Calculated properties

| compound | space group | system | theory | remark | electronic DOS in a window of about ±0.2 eV centered on the Fermi energy [states/eV per atom] |
|---|---|---|---|---|---|
| Pd3AuSn | - | (001) film, about 9 Å thick (on the ordered crystal's own axes), with Sb for the outermost Sn | mTASK | - | 0.425 |
| tetragonal Sc₅Al₃ | I4/mmm, No. 139 | - | rMS-RPBEl | - | 0.891 |
| tetragonal AuAg₅ | P4/mmm, No. 123 | (101) surface, t_film = 11.2 Å | SCAN+rVV10 | doubtful | 0.250 |
| orthorhombic Ti₅VRh₆ | Immm, No. 71 | (001) surface, t_film = 6.0 Å | HSE06 | - | 0.461 |